At the r2SCAN+rVV10 level, rhombohedral BiAlO3 (remark: with spin-orbit coupling) shows an energy above competing phases of 37 meV/atom.
According to HSE06+D3, Mg7In8SnSe16S4 [P3m1] has an energy of formation of -0.95 eV/atom.
At the r2SCAN level, Ra3Ga5 [P63/mmc, No. 194] shows a bulk modulus of 35 GPa.
According to r2SCAN, Ba5Ga4Se10 [Cmme, No. 67] has a net moment of 0.00 μB/atom.